DFT results

- AlB3N4 (space group Pm), -1% uniaxial strain along [100]: GFN1-xTB (tight binding) (remark: doubtful) hole mass (harmonic mean over directions) 1.281 m_e
- LaSO (space group Cmce), [100] axis strained uniaxially by -1.5%: PBEsol+D3(BJ) (remark: doubtful) hole mass (harmonic mean over directions) 0.973 m_e
- Hf$_{2}$ZrSiO$_{8}$ (space group Amm2), constrained to the Hf$_{2}$ZrTiO$_{8}$ lattice: PBE hole mass (harmonic mean over directions) 3.052 m_e
- WMo$_{3}$S$_{6}$Se$_{2}$ (space group P$\bar{6}$m2), uniaxially strained by +2.25% along [11$\bar{2}$0], zero transverse strain: PBE+D3(BJ) hole mass (harmonic mean over directions) 0.761 m_e, energy relative to the unstrained cell 5.688 meV/atom, uniaxial stress, positive in tension 4.647 GPa
- ordered Hf$_{0.25}$Zr$_{0.75}$O$_{2}$ (space group I$\bar{4}$2m), at 12 GPa: r²SCAN hole mass (harmonic mean over directions) 1.126 m_e
- Cd4SSeTe2 (space group Pm, no. 6): revPBE+D3(BJ) (remark: doubtful: the gap is so narrow that the bands may be inverted) hole mass (harmonic mean over directions) 0.137 m_e
- SnSi$_{5}$C$_{6}$ (space group P3m1), under biaxial strain of +2.4% in the (0001) plane: GFN1-xTB (tight binding) hole mass (harmonic mean over directions) 3.784 m_e, energy relative to the unstrained cell 19.46 meV/atom, mean in-plane stress, positive in tension 10.73 GPa
- Al$_{4}$B$_{3}$P$_{7}$ (space group Cm), under biaxial strain of +0.5% in the (001) plane: PBE+D3 (remark: doubtful) hole mass (harmonic mean over directions) 0.348 m_e